First-principles data

LDA on rescaled PBEsol geometries run on TiN (Fm-3m), open step along [11-2] on the Ti-ended (111) surface, unreconstructed, one layer high, from the vicinal (375) surface with terraces 7.4 Å wide, second lowest-energy edge termination in PBEsol at midway chemical potentials, whose least coordinated atom is Ti with 2 neighbours, stoichiometric (remark: such dipoles came out smaller than the few measured ones) finished: step dipole moment per period (positive if it lowers the work function) = 0.957 D